Computed values

| crystal | symmetry | theory | result |
|---|---|---|---|
| PbCl2-type BaBrCl | - | r²SCAN+rVV10 shifted to the HSE06 gap | RI at 589 nm (along a) 1.83; n$_b$(589 nm) 1.83; n (E ∥ c, λ = 589 nm) 1.84 |
| monoclinic ordered PoSe$_{1.5}$S$_{0.5}$ | #12 | r²SCAN+rVV10 | EFG tensor eigenvalue V$_{zz}$ for S -2.20 ×10²¹ V/m²; EFG asymmetry parameter η at the S site 0.13; S quadrupolar coupling magnitude 3.70 MHz; highest-frequency S NQR line 1.86 MHz |
| triclinic SiOCl$_2$ | #2 | r²SCAN+rVV10 | ⟨q$_{Bader}$⟩(Si) 3.22 e; ⟨q$_{Bader}$⟩(O) -1.68 e; ⟨q$_{Bader}$⟩(Cl) -0.77 e |
| monoclinic Co$_5$Ba$_2$P$_4$ | #12 | r2SCAN | Ba 5d projected DOS at the Fermi level (states/eV per Ba atom) 0.26; Co 3d projected DOS at the Fermi level (states/eV per Co atom) 0.64; P 3p projected DOS at the Fermi level (states/eV per P atom) 0.23 |
| La2RhAu3 | Pmm2 | r2SCAN | mean atomic volume 24.2 A^3/atom |
| triclinic V$_6$O$_5$F$_{19}$ | #1 | r²SCAN+U+rVV10 | effective hole mass for density of states calculations 7.6 m_e; valence band effective density of states N$_v$ at room temperature 5.3e+20 cm^-3; separation of the two highest valence bands in the VBM spin channel 1.48 eV |
| K9Fe2S7 | P213 | r²SCAN+rVV10 | n-type DOS effective mass 16 m_e; effective density of states at the conduction band edge at room temperature 1.6e+21 cm^-3; CB1–CB2 separation within the CBM spin channel 0.00 eV; effective hole mass for density of states calculations 17 m_e; valence band effective density of states N$_v$ at room temperature 1.8e+21 cm^-3; separation of the two highest valence bands in the VBM spin channel 0.00 eV |
| HfZr2Ga | P4/mmm | r2SCAN | number of 4p electrons per gallium atom in filled states 2.5; mean energy of the filled gallium 4p states measured from the Fermi level -2.48 eV |